Computed values

DFT-HSE06 gives H at the O position in tetragonal germanium(IV) oxide a closest hydrogen–germanium distance, charge state +1 of 1.84 angstrom and a magnitude of the H displacement from its lattice site for defect charge +1 of 0.12 angstrom.